MoO₂Cl₂ on clean Ge(111)-(2×2) with adatoms and rest atoms, associative (non-dissociative) adsorption at 0.60 nm⁻² | HSE06-D3//r2SCAN+rVV10 (remark: the same calculation in r2SCAN+rVV10 missed its lab check; partly dissociated, with a bond stretched by over 18%; a bond of the surface opens) | adsorption energy (negative if bound) -2.02 eV
SiHCl₃ on anatase TiO₂(101) with a fluorinated surface of 5.2 terminal F and 5.2 bridging F per nm², associative (non-dissociative) adsorption at 0.86 nm⁻² | r2SCAN+rVV10 (remark: not checked against measurements) | adsorption energy (negative if bound) -0.35 eV
CO-precovered Ru(0001) (9.8 CO per nm²) with adsorbed CH₃, slab cell with a surface area of 1.02 nm² | RPBE//rev-vdW-DF2 (remark: the same calculation in rev-vdW-DF2 missed its lab check on clean surfaces) | adsorption energy (negative if bound) -1.14 eV | change in adsorption energy from the clean surface (positive if weaker) 0.64 eV
TaF₅ adsorbed on the Al-terminated (110) face of Al₃Ta after preadsorption of 2.9 C₂H₅ species per nm², slab cell with a surface area of 1.4 nm² | r2SCAN+rVV10//rev-vdW-DF2 (remark: the same calculation in rev-vdW-DF2 missed its lab check on clean surfaces) | adsorption energy (negative if bound) -2.48 eV | change in adsorption energy from the clean surface (positive if weaker) 0.09 eV
EtCOOH adsorbed on Si(111), with one H on each top Si atom, associative (non-dissociative) adsorption at 0.87 nm⁻² | RPBE-D3//r2SCAN+rVV10 (remark: not checked against measurements) | adsorption energy (negative if bound) -0.25 eV
trisilylamine adsorbed on fluorinated bixbyite In2O3(111), with 3.4 bridging F per nm², associative (non-dissociative) adsorption at 0.56 nm⁻² | rev-vdW-DF2//r2SCAN+rVV10 (remark: not checked against measurements; at best metastable, as a reacted form is lower in r2SCAN+rVV10; a bond of the surface opens) | adsorption energy (negative if bound) -0.83 eV
SiMe3(NMe2) adsorbed on α-quartz SiO2(0001) with 9.7 F per nm², associative (non-dissociative) adsorption at 0.70 nm⁻² | rev-vdW-DF2//r2SCAN+rVV10 (remark: not checked against measurements) | adsorption energy (negative if bound) -0.30 eV
Al(N(CH3)2)3 adsorbed on Al-terminated RuAl(100) precovered with 14.9 Al per nm², slab cell with a surface area of 1.61 nm² | rev-vdW-DF2 (remark: this method missed its lab check on clean surfaces; the surface itself rearranges; the layer is metastable) | adsorption energy (negative if bound) -2.36 eV | change in adsorption energy from the clean surface (positive if weaker) 0.60 eV
CF₂ adsorbed on fluorinated MgO(111) with 13.1 bridging F per nm², associative (non-dissociative) adsorption at 1.09 nm⁻² | r2SCAN+rVV10 (remark: not checked against measurements) | adsorption energy (negative if bound) -0.16 eV
Si₂H₆ adsorbed on the Si-terminated (110) face of Mo₃Si after preadsorption of 3.7 PF₃ species per nm², slab cell with a surface area of 1.35 nm² | optB88-vdW//rev-vdW-DF2 (remark: the same calculation in rev-vdW-DF2 missed its lab check on clean surfaces; the layer rearranges into a higher form than its reference, and a lower one may exist) | adsorption energy (negative if bound) -0.87 eV
BF₃/aminated m-HfO₂(001) (3.8 μ-NH₂ and 3.8 μ-OH per nm²), associative (non-dissociative) adsorption at 0.95 nm⁻² | RPBE-D3//r2SCAN+rVV10 (remark: not checked against measurements; the surface is metastable, as it has a lower form) | adsorption energy (negative if bound) -1.14 eV
SiH₃N(CH₃)₂* on NbSi₂(10-12) (Si-terminated) with 6.5 Br per nm² pre-adsorbed, slab cell with a surface area of 1.53 nm² | r2SCAN+rVV10//rev-vdW-DF2 (remark: the same calculation in rev-vdW-DF2 missed its lab check on clean surfaces; the surface itself rearranges) | adsorption energy (negative if bound) -0.41 eV